* YTlSeTe in R3m, Zr substituting for Y, 1 in 7: r2SCAN cell spin magnetic moment 1 Bohr magnetons, largest local magnetic moment (spin contribution) 0.532 Bohr magnetons
* GaAl7As4Sb4 in R3m, neutral Al-on-As antisite (site 4 of 4), 48-atom cell: PBEsol (remark: doubtful: the moment doesn't fit the electron count, so bands are partly filled on this k-mesh) cell spin magnetic moment 1.389 Bohr magnetons, largest local magnetic moment (spin contribution) 0.195 Bohr magnetons
* B1 PbS, point defect W_Pb, 1-in-16 replacement: vdW-DF2 (remark: doubtful: the moment doesn't fit the electron count, so bands are partly filled on this k-mesh) cell spin magnetic moment 3.211 Bohr magnetons, largest local magnetic moment (spin contribution) 2.068 Bohr magnetons
* Zn2SiO4-V in Imma, point defect Au_Si, 1-in-4 replacement: SCAN+rVV10 cell spin magnetic moment 1 Bohr magnetons, largest local magnetic moment (spin contribution) 0.261 Bohr magnetons
* C3 N6 Y2 in C2/m, point defect Se_N (site 3 of 3), 1-in-18 replacement: r2SCAN cell spin magnetic moment 1 Bohr magnetons, largest local magnetic moment (spin contribution) 0.125 Bohr magnetons
* Ag1 Na1 Rb1 Sb1 in P21/m, point defect Ag_Sb^0, cell size N_atoms = 32: r2SCAN (remark: doubtful) cell spin magnetic moment 0.222 Bohr magnetons, largest local magnetic moment (spin contribution) 0.008 Bohr magnetons
* Mg3 Mo1 O6 in R3, point defect V_Mo^0, cell size N_atoms = 70: PBEsol cell spin magnetic moment 6 Bohr magnetons, largest local magnetic moment (spin contribution) 0.754 Bohr magnetons
* H2MnPCO6 in C2/m, Ni substituting for Mn, 1 in 4: PBEsol cell spin magnetic moment 17 Bohr magnetons, largest local magnetic moment (spin contribution) 4.385 Bohr magnetons
* K2 Li2 O4 Pb1 in C2/m, point defect V_Li^0, cell size N_atoms = 27: PBEsol cell spin magnetic moment 1 Bohr magnetons, largest local magnetic moment (spin contribution) 0.186 Bohr magnetons
* Cl3 Sn1 Tl1 in R-3, point defect In_Sn, 1-in-6 replacement: r2SCAN+rVV10 cell spin magnetic moment 1 Bohr magnetons, largest local magnetic moment (spin contribution) 0.404 Bohr magnetons
* Ge1 Mg2 O4 in I41/amd, point defect Ti_Mg, 1-in-8 replacement: BLYP (remark: doubtful: the moment doesn't fit the electron count, so bands are partly filled on this k-mesh) cell spin magnetic moment 1.209 Bohr magnetons, largest local magnetic moment (spin contribution) 1.025 Bohr magnetons
* O7 Sr1 V3 in Pmmn, point defect In_V (10-fold site), 1-in-12 replacement: PBEsol cell spin magnetic moment 8 Bohr magnetons, largest local magnetic moment (spin contribution) 0.712 Bohr magnetons